Simulation summary

potassium thallium gallium iodide K2TlGaI4 (P2/m) by r2SCAN+rVV10 shifted to the HSE06 gap => onset of direct absorption at 1 per μm 3.76 eV, theoretical onset above band gap 0.18 eV, onset of direct absorption at 10 per μm 4.29 eV, direct absorption at 589 nm 0.00 per μm, efficiency of an ideal solar cell 0.5 μm thick by direct absorption 0.5 %
C16H14CdN4O2Se2 (P21/c) by r2SCAN+rVV10 shifted to the HSE06 gap => onset of direct absorption at 1 per μm 3.59 eV, theoretical onset above band gap 0.16 eV, onset of direct absorption at 10 per μm 4.91 eV, direct absorption at 589 nm 0.00 per μm, efficiency of an ideal solar cell 0.5 μm thick by direct absorption 0.9 %
PtSnF6 (C2/m) by r2SCAN+rVV10 shifted to the HSE06 gap => onset of direct absorption at 1 per μm 3.50 eV, theoretical onset above band gap 0.04 eV, onset of direct absorption at 10 per μm 6.88 eV, direct absorption at 589 nm 0.00 per μm, efficiency of an ideal solar cell 0.5 μm thick by direct absorption 1.1 %
indium zirconium tantalum oxide InZrTaO6 (P-31c) by r2SCAN shifted to the HSE06 gap => onset of direct absorption at 1 per μm 5.15 eV, theoretical onset above band gap 0.62 eV, onset of direct absorption at 10 per μm 5.59 eV, direct absorption at 589 nm 0.00 per μm, efficiency of an ideal solar cell 0.5 μm thick by direct absorption 0.0 %